DFT results

rhombohedral Sc4C2Bi [#166] by r2SCAN => real part of the dielectric constant at a wavelength of 633 nm 4.0, imaginary dielectric function ε2(633 nm) 13
orthorhombic CsNaPtSb2 [#63] by HSE06 => calculated energy gap 1.00 eV
trigonal BaSrPd2As2 [#164] by r²SCAN+rVV10 => Drude plasma energy ħΩ_p 4.52 eV, root-mean-square Fermi velocity 5.30 ×10⁵ m/s, electrical resistivity times electron MFP 17.1 ×10⁻¹⁶ Ω m², minimum plasma energy ħω_p 1.04 eV, ωp,max 5.49 eV, resistivity scaling figure of merit ρλ for the best axis 12.2 ×10⁻¹⁶ Ω m²
triclinic Fe2B2O5 [#1] by r²SCAN+U => formation energy from the elements -2.11 eV per atom